DFT results

* Ti2Ir2Co2ZnGa (P-4m2): PBEsol (remark: without LO-TO splitting) highest-frequency Γ mode without LO–TO splitting 308 cm⁻¹
* Ba2FeGe3Ir4 (P-4m2, No. 115): PET-OMat-S (machine-learned potential) (remark: without LO-TO splitting) highest-frequency Γ mode without LO–TO splitting 214 cm⁻¹
* HgSeTeZn (Pmn2_1, No. 31): Stillinger-Weber (force field) (remark: without LO-TO splitting) highest-frequency Γ mode without LO–TO splitting 316 cm⁻¹
* C6Al2Cl10N2S4 (P-1), at 2 GPa: r2SCAN+D3(BJ) (remark: without LO-TO splitting) highest-frequency Γ mode without LO–TO splitting 1552 cm⁻¹
* Hf4S8Te2Zr (P3m1, No. 156): r2SCAN+rVV10 (remark: without LO-TO splitting) highest-frequency Γ mode without LO–TO splitting 329 cm⁻¹
* NPdV3 (Pm-3m, No. 221): PBEsol (remark: without LO-TO splitting) highest-frequency Γ mode without LO–TO splitting 733 cm⁻¹
* H6NaO6P (P2_12_12_1, No. 19), 2.5 GPa: r2SCAN (remark: without LO-TO splitting) highest-frequency Γ mode without LO–TO splitting 3714 cm⁻¹
* Cd2CoMn (P4/mmm, No. 123): PBEsol (remark: without LO-TO splitting) highest-frequency Γ mode without LO–TO splitting 232 cm⁻¹
* RuCu3Al4 (P4/mmm): PBEsol (remark: without LO-TO splitting) highest-frequency Γ mode without LO–TO splitting 342 cm⁻¹
* AlInMn2 (P4/mmm, No. 123): PBEsol (remark: without LO-TO splitting) highest-frequency Γ mode without LO–TO splitting 278 cm⁻¹
* Fe2Ge8IrNi (Immm, No. 71): SevenNet-l3i5 (machine-learned potential) (remark: without LO-TO splitting) highest-frequency Γ mode without LO–TO splitting 329 cm⁻¹
* Ni3Ru7 (C2/m, No. 12): SevenNet-l3i5 (machine-learned potential) (remark: without LO-TO splitting) highest-frequency Γ mode without LO–TO splitting 231 cm⁻¹
* BeK2F4 (I-42m): PET-MAD-S 1.6 (machine-learned potential) (remark: without LO-TO splitting) highest-frequency Γ mode without LO–TO splitting 777 cm⁻¹
* Ge2La3Pd2 (Immm, No. 71): HSE06 (remark: without LO-TO splitting) highest-frequency Γ mode without LO–TO splitting 197 cm⁻¹
* LiNbRhTl (F-43m, No. 216): optB88-vdW (remark: without LO-TO splitting) highest-frequency Γ mode without LO–TO splitting 377 cm⁻¹
* Nb2Ru3 (I4/mmm, No. 139): MACE-MPA-0 (machine-learned potential) (remark: without LO-TO splitting) highest-frequency Γ mode without LO–TO splitting 228 cm⁻¹
* GdHO (R-3m, No. 166): r2SCAN (remark: without LO-TO splitting) highest-frequency Γ mode without LO–TO splitting 1073 cm⁻¹
* GaVO4 (gallium orthovanadate) (C2/m, No. 12): CHGNet 0.3.0+D3(BJ) (machine-learned potential) (remark: without LO-TO splitting) highest-frequency Γ mode without LO–TO splitting 919 cm⁻¹
* Ti3NbMn4 (Fmmm): SevenNet-0 (machine-learned potential) (remark: without LO-TO splitting) highest-frequency Γ mode without LO–TO splitting 271 cm⁻¹
* cubic Cu5Lu: r2SCAN (remark: without LO-TO splitting) highest-frequency Γ mode without LO–TO splitting 326 cm⁻¹
* Al2AuLaPt (P4/nmm, No. 129): PET-MAD-S 1.6 (machine-learned potential) (remark: without LO-TO splitting) highest-frequency Γ mode without LO–TO splitting 299 cm⁻¹
* BaLi4Y4 (I4/mmm, No. 139): r2SCAN (remark: without LO-TO splitting) highest-frequency Γ mode without LO–TO splitting 299 cm⁻¹
* AsW (I4_1md, No. 109): r2SCAN (remark: without LO-TO splitting) highest-frequency Γ mode without LO–TO splitting 282 cm⁻¹
* LaInMgTeSe2 (Pm): PET-OMAD-S (machine-learned potential) (remark: without LO-TO splitting) highest-frequency Γ mode without LO–TO splitting 299 cm⁻¹